Simulation summary

formula & space group & system & method & remark & result \\
\hline
MnGeO$_4$ & Cmmm & +4.5% shear strain between [001] and [010] & MACE-MPA-0 (machine-learned potential) & - & strain energy 8.527 meV/atom; shear stress σ$_s$ 6.356 GPa \\
Pb$_2$CGe & P6$_3$mc & +3.6% uniaxial strain along [1-100] & MACE-MPA-0 (machine-learned potential) & - & strain energy 4.565 meV/atom; uniaxial normal stress (compression negative) 1.679 GPa \\
SnGe2 & C2/m & +2% biaxial strain in the (001) plane & MACE-MPA-0 (machine-learned potential) & - & strain energy 4.999 meV/atom; avg. in-plane stress (+ = tension) 1.443 GPa \\
Pb$_6$OTe$_5$ & C2/m & +2.4% biaxial strain in the (001) plane & PET-OMat-S (machine-learned potential) & - & strain energy 4.107 meV/atom; avg. in-plane stress (+ = tension) 0.756 GPa \\
CuGaW$_2$O$_8$ & P2 & +3% biaxial strain in the (001) plane & PBEsol & - & strain energy 13.92 meV/atom; avg. in-plane stress (+ = tension) 6.460 GPa \\
Ti$_2$NbWCo$_8$ & Pmm2 & +2% biaxial strain in the (010) plane, other dimensions held & PBEsol & doubtful & strain energy 15.13 meV/atom \\
alpha-platinum(IV) oxide & P$\bar{3}$m1 & +3.6% biaxial strain in the (0001) plane & PBE+D3(BJ) & - & strain energy 38.01 meV/atom; avg. in-plane stress (+ = tension) 14.15 GPa \\
Li$_4$In$_2$GaAs & R$\bar{3}$m & +1.6% uniaxial strain along [11-20] & SevenNet-0 (machine-learned potential) & - & strain energy -0.547 meV/atom; uniaxial normal stress (compression negative) -0.383 GPa \\